Calculated properties

When a substitutional barium impurity at the lutetium site in LuF3 (P-3m1) (1 in 9) is calculated with GGA-PBE (remark: doubtful), the c is 4.352 Å and the change in average atomic volume is 6.277 %.
When IrAsI (P3m1) is calculated with PBE+D3(BJ) (remark: doubtful), the c is 5.350 Å.
When AgLiF2 (I-42d) is calculated with GGA-PBE (remark: doubtful), the c is 8.201 Å.
When a substitutional tin impurity at the aluminum site in AlSb (I-4m2) (under -1.5% of biaxial strain in the (001) plane, 25% Sn) is calculated with LDA (remark: doubtful), the c is 6.511 Å.